Calculated properties

OFR2 gives SrPdZnGe2 in I-4m2, tetragonal (remark: doubtful: it includes the strain energy of another functional's geometry) a formation energy of -0.58 eV per atom.